rVV10 gives Nb2VMn3 (P63/mmc) (spins 120° order) (remark: doubtful) a mean atomic volume of 14 A^3/atom.
vdW-DF3-opt2 predicts that Br6SbTlZn (P312, #149) has a mh* (harmonic average over directions) of 3.044 m0.